Compound & Symmetry & System & Method & Remark & Computed largest E_g near the Fermi energy [eV] \\
\hline
In3 N8 Sc5 & R3m & In-site Ti (Ti_{In}) (site 1 of 3), substituted fraction x = 1/9 & HSE06 hybrid DFT & doubtful: the k-mesh, or the interpolation on it, may be too coarse & 1.476 \\